Simulation summary

- H diffusion along the Σ7 (21-30)[0001] symmetric tilt grain boundary in hcp Ru: r²SCAN (remark: this method missed its lab check) ΔE_sub of H relative to the most stable H state there 1.00 eV, excess energy of H on an interstitial site over the most favorable H configuration there 0.00 eV